Computed values

formula & space group & method & electron density-of-states effective mass [mₑ] & effective density of states in the conduction band at room temperature [cm⁻³] & E_CB2 − E_CB1 [eV] & hole effective mass [mₑ] & DOS effective mass m*_DOS (holes) [mₑ] & 300 K effective density of valence-band states N_V [cm⁻³] \\
\hline
As2S5 & Fdd2 & r2SCAN+rVV10 & 1.9 & 6.4e+19 & 0.08 & 1.4 & 3.3 & 1.5e+20 \\
monoclinic RbAgZrSe3 & P2_1/m, #11 & r2SCAN+rVV10 & 1.1 & 3e+19 & 0.15 & 0.74 & 1.3 & 3.8e+19 \\